Calculations on a 3-layer stack of α-In2Se3 (fourfold side down) in AbBcA BcCaB CaAbC stacking (bottom-up stacking notation, uppercase anions) with LDA (remark: not checked against measurements; rough, as the gap is nearly or fully closed) yield a VBM relative to the vacuum level above of -6.486 eV and an EC − E_vac,top of -6.565 eV.

Calculations on a stack of MoS2, WS2 and WS2 (bottom to top) in AbA BcB AbA stacking (sites lettered from the bottom, anions in capitals, strained to a common lattice) with rev-vdW-DF2 (remark: not checked against measurements) yield a VBM relative to the vacuum level above of -5.406 eV and an EC − E_vac,top of -4.396 eV.

Calculations on a 5-layer stack of WSe2 in AbA CaC AcA CaC AcA stacking (bottom-up stacking notation, uppercase anions) with optB86b-vdW (remark: not checked against measurements) yield a VBM relative to the vacuum level above of -5.052 eV and an EC − E_vac,top of -3.995 eV.

With r2SCAN+rVV10, we obtain for a parallel bilayer of GaSe-type AlTe on InSe in AbbA CaaC stacking (site order bottom to top, uppercase = anion, coherently strained layers) (remark: not checked against measurements) a vacuum-aligned VBM (upper-side vacuum as zero, at 0.19 of the Γ-to-K path) of -5.450 eV, a layer-resolved VBM weight (layer 1, numbered bottom to top) of 23 %, a layer-resolved VBM weight (layer 2, numbered bottom to top) of 77 %, a vacuum-aligned CBM at the Gamma point (top-side vacuum reference) of -4.122 eV, a projected weight of the lowest-energy conduction band state on layer 1 from the bottom of 92 % and a projected weight of the lowest-energy conduction band state on layer 2 from the bottom of 8 %.

Calculations on 4L MoSe₂ (AbA/CaC/AbA/BaB) (bottom-up stacking notation, uppercase anions) with LDA (remark: not checked against measurements) yield a VBM relative to the vacuum level above of -5.219 eV and an EC − E_vac,top of -4.365 eV.

Calculations on few-layer H-MoTe₂ (3 layers, AbA CaC AbA stacking order) (bottom-up stacking notation, uppercase anions) with rev-vdW-DF2 with spin-orbit coupling (remark: not checked against measurements) yield a VB edge position at K relative to E_vac on the upper side of -4.947 eV, a layer-resolved VBM weight (layer 1, numbered bottom to top) of 49 %, a layer-resolved VBM weight (layer 2, numbered bottom to top) of 2 %, a layer-resolved VBM weight (layer 3, numbered bottom to top) of 49 %, a conduction-band minimum (CBM) located 0.60 of the way from Γ to K, measured from the upper-surface vacuum level of -4.128 eV and a projected weight of the lowest-energy conduction band state on layer 1 from the bottom of 22 %.

With r2SCAN+rVV10, we obtain for an α-In2Se3-type monolayer of In2S3 (relaxed from a polar start, fourfold metal below and sixfold above) (remark: not checked against measurements; another form is lower than the polar one) a valence band edge position EV relative to E_vac above the slab (at 0.25 of the path from Γ to M) of -7.410 eV and a vacuum-aligned CBM at the Gamma point (top-side vacuum reference) of -5.789 eV.

Calculations on a parallel bilayer of MgCl2 on H-MoTe2 in AbA CaB stacking (site order bottom to top, uppercase = anion, coherently strained layers) with rev-vdW-DF2 with spin-orbit coupling (remark: not checked against measurements) yield a VB edge position at K relative to E_vac on the upper side of -4.818 eV, a layer-resolved VBM weight (layer 1, numbered bottom to top) of 100 %, a layer-resolved VBM weight (layer 2, numbered bottom to top) of 0.00 %, a conduction band edge at K with respect to the vacuum level above the slab of -3.891 eV, a projected weight of the lowest-energy conduction band state on layer 1 from the bottom of 100 % and a projected weight of the lowest-energy conduction band state on layer 2 from the bottom of 0.00 %.

With rev-vdW-DF2 with spin-orbit coupling, we obtain for 4L WS₂ (AbA/BcB/AbA/BcB) (bottom-up stacking notation, uppercase anions) (remark: not checked against measurements) an Ev(Γ) vs. top-surface vacuum level of -5.402 eV, a layer-resolved VBM weight (layer 1, numbered bottom to top) of 11 %, a layer-resolved VBM weight (layer 2, numbered bottom to top) of 43 %, a layer-resolved VBM weight (layer 3, numbered bottom to top) of 36 %, a layer-resolved VBM weight (layer 4, numbered bottom to top) of 10 % and a conduction-band minimum (CBM) located 0.53 of the way from Γ to K, measured from the upper-surface vacuum level of -4.404 eV.

Calculations on a 5-layer stack of MoS2 in AbA CaC BcB AbA BaB stacking (bottom-up stacking notation, uppercase anions) with HSE06 on r2SCAN+rVV10 geometries (remark: not checked against measurements) yield an Ev(Γ) vs. top-surface vacuum level of -5.683 eV, a layer-resolved VBM weight (layer 1, numbered bottom to top) of 15 %, a layer-resolved VBM weight (layer 2, numbered bottom to top) of 43 %, a layer-resolved VBM weight (layer 3, numbered bottom to top) of 32 %, a layer-resolved VBM weight (layer 4, numbered bottom to top) of 10 % and a layer-resolved VBM weight (layer 5, numbered bottom to top) of 1 %.

With rev-vdW-DF2, we obtain for a 5-layer stack of BN in Ab Ba Cb Ba Ab stacking (bottom-up stacking notation, uppercase anions) (remark: not checked against measurements) a VBM relative to the vacuum level above of -5.950 eV and an EC − E_vac,top of -1.770 eV.

Calculations on a 4-layer stack of InSe in AbbA BccB AbbA BccB stacking (bottom-up stacking notation, uppercase anions) with rev-vdW-DF2 with spin-orbit coupling (remark: not checked against measurements) yield a vacuum-aligned VBM (upper-side vacuum as zero, at 0.15 of the Γ-to-K path) of -5.607 eV, a layer-resolved VBM weight (layer 1, numbered bottom to top) of 15 %, a layer-resolved VBM weight (layer 2, numbered bottom to top) of 34 %, a layer-resolved VBM weight (layer 3, numbered bottom to top) of 35 %, a layer-resolved VBM weight (layer 4, numbered bottom to top) of 16 % and a vacuum-aligned CBM at the Gamma point (top-side vacuum reference) of -5.027 eV.

Calculations on a MoSe₂–WSe₂–MoSe₂ trilayer slab with atomic planes in the sequence AbA BcB AbA (site order bottom to top, uppercase = anion, coherently strained layers) with rev-vdW-DF2 (remark: not checked against measurements) yield a VBM relative to the vacuum level above of -5.165 eV and an EC − E_vac,top of -4.135 eV.